Pb2ZnS2Se (space group P-3m1) was studied in LAK, where its calculated band gap equals 0.38 eV.